Formula; Case; Theory; Remark; Initial-state O 1s core-level binding energy shift relative to the O average in the defect-free film [eV]; Defect-induced initial-state shift in the O 1s binding energy of the same atom [eV]
Ga2O3 with an amorphous structure; "O atom (neighbours Ga at 1.87 Å (which has 4 O), Ga at 1.89 Å (5 O), Ga at 1.89 Å (4 O); 3.48 Å from the defect) at an O vacancy holding two H (charge 0; as two H on metals; the missing O was bonded to 3 Ga; nearest metals Ga at 1.6 Å, Ga at 1.8 Å, Ga at 2.7 Å, Ga at 2.8 Å and Ga at 3.4 Å)"; r²SCAN; "not checked against measurements; a learned potential made the glass; with the core hole its sign may differ"; 0.91; 0.48
amorphous 2:1:2 indium-gallium-zinc oxide; "O atom (bonded to 2 In and 2 Zn; 3.59 Å from the defect) at an O vacancy holding two H (charge 0; as two H on metals; the missing O was bonded to 2 In, 1 Ga and 1 Zn; nearest metals Zn at 1.9 Å, In at 2.2 Å, Ga at 2.3 Å, In at 2.6 Å and Zn at 3.1 Å)"; r²SCAN; "not checked against measurements; a learned potential made the glass; includes a lasting rearrangement of the glass; with the core hole its sign may differ"; -0.03; -0.11